Computed values

Formula	System	Functional	Remark	Result
(110) facet of ZnF2	ligand transfer F* + SiBr4 → Br* + SiFBr3, which hands Br to a top Zn atom (originally bonded to 5 F), 1.65 nm^2 surface supercell	HSE06-D3(BJ)//r2SCAN+rVV10	not checked against measurements	adsorption energy before reaction (negative if bound) -0.92 eV; reaction energy (from the separated reactants to the separated products) -0.91 eV; reaction energy (from the separated reactants to the adsorbed products, before desorption) -1.33 eV; desorption energy of the gaseous product 0.43 eV
α-cristobalite SiO2(101) with a single-silanol density of 4.9 nm⁻²	reaction O-Ta(NMe2)4* + NH2 → O-Ta(NMe2)3(NMeCH2)* + NH3 (hydrogen abstraction by a radical; following O-H* + Ta(NMe2)5 → O-Ta(NMe2)4* + HNMe2; the grafted Ta is bonded to one O of the surface), slab area 1.63 nm² per cell	r2SCAN+rVV10	not checked against measurements; no other adsorption site was searched	adsorption energy before reaction (negative if bound) -0.14 eV
dimer-reconstructed Si(100)-(2×1) surface with each dimer atom capped by one Cl	etch step Cl(g) → Cl (on its neighbour Si), with the surface's C-Si (the named bond) parted (the first reaction of Cl• near the C-Si dimer bond of (*Si)2(*SiCl)CCl; C in place of the reacting Si atom), 1.18 nm^2 surface supercell	RPBE//r2SCAN+rVV10	not checked against measurements; without the halogen atom's spin-orbit coupling	adsorption energy before reaction (negative if bound) -0.12 eV
bare monoclinic WO3(001)	reaction MeOH → OMe* + H* (dissociative adsorption), 1.08 nm² cell	ωB97M-V//r2SCAN+rVV10	not checked against measurements	adsorption energy before reaction (negative if bound) -1.32 eV; reaction energy (from the separated reactants to the product) -0.08 eV; reaction energy (from the separated reactants to the product, at the best site found) -0.46 eV
otherwise clean InP(111)A-2x2	reaction AsH3(g) + Cl* → AsH2* + HCl(g) (exchange with a surface group; the molecule's H atom bonds to the surface group's Cl atom, and the rest of the molecule stays on the surface) at a surface In atom, neighbouring P atom carrying H, lateral cell area 1.80 nm²	r2SCAN+rVV10	not checked against measurements	adsorption energy before reaction (negative if bound) -0.56 eV; reaction energy (from the separated reactants to the separated products) 0.95 eV; reaction energy (from the separated reactants to the adsorbed products, before desorption) 0.46 eV; desorption energy of the gaseous product 0.50 eV
(100)-oriented Si0.5Ge0.5 with a 2×1 surface whose dimer atoms each carry one H	etch step (*Ge)(*Si)(*SiH)GeF + HF(g) → (*Ge)(*SiH)GeF2 + *SiH (HF breaking the Ge-Si back bond), initial Ge coordination: F 1.77, Si 2.40, Si 2.46, Ge 2.44 Å, 2.40 Å bond broken, cell area 1.22 nm²	RPBE//r2SCAN+rVV10	not checked against measurements; one random arrangement of the alloy	adsorption energy before reaction (negative if bound) -0.19 eV; reaction energy (from the separated reactants to the product) 0.26 eV
hydroxylated β-Ga2O3(010), with 5.8 terminal OH and 5.8 bridging OH per nm²	reaction O-H* + GaMe2Cl → O-GaMeCl* + CH4 (first ligand exchange), 1.37 nm² cell	HSE06-D3(BJ)//r2SCAN+rVV10	not checked against measurements	adsorption energy before reaction (negative if bound) -1.60 eV; reaction energy (from the separated reactants to the separated products) -1.51 eV; reaction energy (from the separated reactants to the separated products, at the best site found) -2.37 eV; reaction energy (from the separated reactants to the adsorbed products, before desorption) -1.65 eV; desorption energy of the gaseous product 0.14 eV
hydrogen-passivated Ge(100)-2×1 surface with one hydrogen atom on each dimer atom	etch step (*Ge)2(*GeH)Ge• + SF4(g) → (*Ge)2(*GeH)GeF + SF3(g) (the dangling bond taking F from SF4), supercell cross-section 1.28 nm²	RPBE//r2SCAN+rVV10	not checked against measurements	adsorption energy before reaction (negative if bound) 0.06 eV; reaction energy (from the separated reactants to the adsorbed products, before desorption) -0.36 eV
otherwise H-terminated diamond (110) surface	reaction H(g) + CH3* → CH4(g) (abstraction by a radical) at a surface C atom, neighbouring C atom carrying H, lateral cell area 1.07 nm²	rev-vdW-DF2//r2SCAN+rVV10	not checked against measurements	adsorption energy before reaction (negative if bound) -0.03 eV; reaction energy (from the separated reactants to the separated products) -1.92 eV; reaction energy (from the separated reactants to the adsorbed products, before desorption) -2.06 eV; desorption energy of the gaseous product 0.14 eV
bare wurtzite ZnO(10-10)	reaction NH3 → NH2* + H* (dissociative adsorption), 1.34 nm² cell	rev-vdW-DF2//r2SCAN+rVV10	not checked against measurements	adsorption energy before reaction (negative if bound) -1.37 eV; reaction energy (from the separated reactants to the product) -0.55 eV; reaction energy (from the separated reactants to the product, at the best site found) -1.15 eV
clean GaAs(110) surface	reaction GaCl3(g) → GaCl2* + Cl* (dissociative adsorption; GaCl2 goes to the As atom and Cl to the Ga atom) at two bonded surface atoms (bare Ga and bare As), periodic surface cell, 1.35 nm²	r2SCAN+rVV10	not checked against measurements	adsorption energy before reaction (negative if bound) -2.27 eV; reaction energy (from the separated reactants to the product) -1.75 eV
β-Si3N4(0001) with NH2 at 6.0 × 10¹⁴ cm⁻² and NH at 6.0 × 10¹⁴ cm⁻²	reaction Ta-N-H* + TaCl5 → Ta-N-TaCl4* + HCl (next cycle's ligand exchange; following N-H* + TaCl5 → N-TaCl4* + HCl and then N-TaCl4* + NH3 → N-TaCl3(NH2)* + HCl and then N-TaCl3(NH2)* + NH3 → N-TaCl2(NH2)2* + HCl and then N-TaCl2(NH2)2* + NH3 → N-TaCl(NH2)3* + HCl and then N-TaCl(NH2)3* + NH3 → N-Ta(NH2)4* + HCl; the grafted Ta is bonded to one NH of the surface), slab area 1.50 nm² per cell	HSE06-D3(BJ)//r2SCAN+rVV10 with a ωB97M-V cluster correction	not checked against measurements	adsorption energy before reaction (negative if bound) -2.26 eV; reaction energy (from the separated reactants to the separated products) -1.27 eV; reaction energy (from the separated reactants to the adsorbed products, before desorption) -1.67 eV; desorption energy of the gaseous product 0.39 eV